DFT results

r2SCAN+rVV10 gives double perovskite Ba2CoO6Re (remark: not the ground state) a largest local magnetic moment (spin contribution) of 2.389 μB.
PBEsol gives a neutral V-on-Al antisite (next to 7 Fe and 7 V) in V3Fe3Al2 in R3m (32-atom cell) an electronic density of states near the Fermi level (within about 0.4 eV) of 0.689 states/eV per atom, a spin polarization around the Fermi energy of -13.07 %, a total magnetic moment per cell of 9.747 μB and a largest local magnetic moment (spin contribution) of 1.347 μB.